CuCl(110), top Cu atom (originally bonded to 3 Cl) carrying 2 N2H4, 1.60 nm² cell by r2SCAN+rVV10 (remark: the whole slab distorted, so it may not be the real surface) -> Bader charge of the Cu atom 0.60 e, total Bader charge of the ligands 0.30 e, outward displacement of the Cu atom 1.64 Å, length of the Cu atom's shortest bond to the surface 2.59 Å, number of the Cu atom's remaining bonds to the surface 1